Computed values

We ran AM05 on a neutral aluminum vacancy defect in PuAl2 (Fd-3m) (Pu-rich case, periodic cell with 24 atoms) (remark: doubtful: it includes the strain energy of another functional's geometry) and found that its defect formation enthalpy ΔH_f is 0.38 eV.
When a neutral hafnium vacancy defect in HfSnS4 (C2/m) (36-atom supercell, elemental reference states) is calculated with optB88-vdW (remark: doubtful: it includes the strain energy of another functional's geometry), the defect formation enthalpy ΔH_f is 7.23 eV.
When a neutral Sr vacancy (14-fold site) in Sr5Ga2Sb (Fmmm) (32-atom cell, from the pure elements) is calculated with r2SCAN meta-GGA, the defect formation enthalpy ΔH_f is 0.77 eV.
When a neutral rhodium vacancy defect in RhCuAl2 (Fm-3m) (32-atom supercell, elemental reference states) is calculated with r2SCAN meta-GGA, the defect formation enthalpy ΔH_f is 2.26 eV.
When a neutral indium self-interstitial in Ca2InBi5 (I4/mmm) (32-atom supercell, elemental reference states) is calculated with r2SCAN meta-GGA, the defect formation enthalpy ΔH_f is 1.29 eV.
We ran PET-OMAD-S (machine-learned potential) on a neutral Pd vacancy (site 4 of 4) in Hf2Pd9Bi (P4/mmm) (24-atom cell, from the pure elements) and found that its defect formation enthalpy ΔH_f is 1.55 eV.
When a neutral O vacancy (next to 2 Ti) in BaTiO3 (Pm) (30-atom cell, from the pure elements) is calculated with SevenNet-l3i5 (machine-learned potential) (remark: doubtful: the cell, or its vacuum, may be too small for this result), the defect formation enthalpy ΔH_f is 5.20 eV.
We ran GGA-PBEsol on a neutral sulfur-on-tellurium antisite (site 2 of 5) in MgCd5STe5 (P3m1) (36-atom supercell, elemental reference states) and found that its defect formation enthalpy ΔH_f is -0.41 eV.
We ran r2SCAN meta-GGA on a neutral H vacancy (4-fold site) in BaCa2Ti2H14 (I4/mmm) (38-atom cell, from the pure elements) and found that its defect formation enthalpy ΔH_f is 0.63 eV.
We ran GGA-PBEsol on a neutral gallium-on-indium antisite (next to 1 As and 3 N) in InGaNAs (Cm) (32-atom supercell, elemental reference states) and found that its defect formation enthalpy ΔH_f is -0.10 eV.
We ran r2SCAN meta-GGA on a neutral tellurium-on-germanium antisite (site 3 of 4) in copper germanium telluride (P1) (24-atom supercell, elemental reference states) and found that its defect formation enthalpy ΔH_f is 1.21 eV.
We ran N12 on a neutral indium vacancy defect (site 2 of 2) in Mg5AgIn4 (P4/mmm) (40-atom supercell, elemental reference states) (remark: doubtful: it includes the strain energy of another functional's geometry) and found that its defect formation enthalpy ΔH_f is 1.12 eV.
We ran HSE06 hybrid DFT on a neutral nickel vacancy defect (site 1 of 2) in RuPtNi2Al4 (P4/mmm) (32-atom supercell, elemental reference states) (remark: doubtful: it includes the strain energy of another functional's geometry) and found that its defect formation enthalpy ΔH_f is 0.78 eV.
We ran PET-OMAD-S+D3(BJ) (machine-learned potential) on a neutral sulfur self-interstitial in BaScAuS3 (Cmcm) (36-atom supercell, elemental reference states) and found that its defect formation enthalpy ΔH_f is 1.04 eV.
When a neutral lead vacancy defect (next to 7 F) in Pb7F12Cl2 (P-6) (42-atom supercell, elemental reference states) is calculated with SevenNet-l3i5 (machine-learned potential), the defect formation enthalpy ΔH_f is 5.46 eV.
We ran GGA-PBEsol on a neutral selenium vacancy defect in a sheet of PtPd2Te3Se3 (36-atom supercell, elemental reference states) and found that its defect formation enthalpy ΔH_f is 1.29 eV.